{"compound": "aluminum orthoniobate (AlNbO4)", "space_group": "P2/c, #13", "system": "point defect V_Al^{×}, 48-atom cell", "method": "r²SCAN", "computed widest gap near the Fermi level [eV]": 3.208, "computed gap between filled and empty levels [eV]": 0.000}
{"compound": "barium zirconium oxide (BaZrO3)", "space_group": "I4/mcm, #140", "system": "point defect Pt_Zr, 1 in 8", "method": "RS-DDH", "computed widest gap near the Fermi level [eV]": 4.296, "computed gap between filled and empty levels [eV]": 4.296, "experiment": "undoped BaZrO3 (cubic perovskite, Pm-3m): band gap 5.33 eV"}
{"compound": "iron disilicide (FeSi2)", "space_group": "Cmce, #64", "system": "point defect W_Fe (site 1 of 2), 6.25% W", "method": "HSE06", "computed widest gap near the Fermi level [eV]": 0.826, "computed gap between filled and empty levels [eV]": 0.826, "experiment": "undoped FeSi2 (β, Cmce): band gap 0.87 eV (pseudo-direct, approximate)"}
{"compound": "K3LiIrO4", "space_group": "C2/c, #15", "system": "point defect V_K^{×} (4-fold site), 36-atom cell", "method": "HSE06", "computed widest gap near the Fermi level [eV]": 1.414, "computed gap between filled and empty levels [eV]": 0.060, "net spin moment of the cell [μB]": 11, "largest spin moment on one atom [μB]": 1.430}
{"compound": "bismuth oxysulphide (Bi2O2S)", "space_group": "C2/c, #15", "method": "sX-LDA", "computed widest gap near the Fermi level [eV]": 1.774, "computed gap between filled and empty levels [eV]": 1.774}
{"compound": "UH2O4", "space_group": "Cmce", "method": "r2SCAN-L", "computed widest gap near the Fermi level [eV]": 1.917, "computed gap between filled and empty levels [eV]": 1.917}
{"compound": "K4Na2AsBi", "space_group": "P-6m2, #187", "system": "point defect Sn_Bi, 1 in 4", "method": "r2SCAN0", "remark": "doubtful", "computed widest gap near the Fermi level [eV]": 0.704, "computed gap between filled and empty levels [eV]": 0.704, "net spin moment of the cell [μB]": 1}
{"compound": "Sr8Bi4OF2", "space_group": "I4/mmm", "system": "Ge substituting for Bi (14-fold site), 1 in 8", "method": "PBEsol", "computed widest gap near the Fermi level [eV]": 0.492, "computed gap between filled and empty levels [eV]": 0.000}
{"compound": "BeZn7Te8", "space_group": "Amm2", "system": "Hg substituting for Zn (site 1 of 4), 1 in 14", "method": "MS-PBEl", "computed widest gap near the Fermi level [eV]": 1.411, "computed gap between filled and empty levels [eV]": 1.411}
{"compound": "ScAlN2", "space_group": "P2/m", "system": "Hg substituting for Al (site 1 of 3), 1 in 8", "method": "r²SCAN", "computed widest gap near the Fermi level [eV]": 1.199, "computed gap between filled and empty levels [eV]": 0.000}
{"compound": "Al6PAsSb4", "space_group": "P1, #1", "system": "point defect P_i^{×}, 48-atom cell", "method": "N12", "remark": "doubtful", "computed widest gap near the Fermi level [eV]": 0.337}
{"compound": "dichlorobis(hydrazine)manganese(II) (MnN4H8Cl2)", "space_group": "C2/m, #12", "system": "point defect C_N, 1 in 12", "method": "r2SCANh", "computed widest gap near the Fermi level [eV]": 2.271, "computed gap between filled and empty levels [eV]": 2.271, "net spin moment of the cell [μB]": 14, "largest spin moment on one atom [μB]": 4.496}